At the transition-state theory on rev-vdW-DF2//r2SCAN+rVV10 level, dicarbonyl(cyclopentadienyl)(ethyl)ruthenium adsorbed on W(110) (clean surface) (lateral cell area 1.13 nm², under 10 Pa of gas) (remark: this method missed its lab check on desorption) shows a log10 of the equilibrium fractional coverage by the intact molecule, ignoring reactions (250 °C) of 0.0.
At the transition-state theory on r2SCAN+rVV10 level, tricarbonyl(trimethylenemethane)ruthenium adsorbed on a full inhibitor layer of butanal (bound by butanal → C4H7O* + ½ H2; 5.9 per nm²) on Mo(110) (clean surface) (lateral cell area 1.54 nm², under 10 Pa of gas) (remark: not checked against measurements; with estimated vibrations) shows a log10 of the equilibrium fractional coverage by the intact molecule, ignoring reactions (250 °C) of -9.8.